With r2SCAN+rVV10, we obtain for CaNaS3SeTa [#62] a formation energy from the elements of -1.50 eV atom⁻¹. With r2SCAN, we obtain for the Ca-Zn-Al compound CaZnAl [#62] a formation energy from the elements of -0.34 eV atom⁻¹. Calculations on the Li-Sc-Ir-Sn compound LiScIrSn [#216] with r2SCAN yield a formation energy from the elements of -0.78 eV atom⁻¹. With r2SCAN+rVV10, we obtain for Ag2S4SbTm [#5] a formation energy from the elements of -0.88 eV atom⁻¹.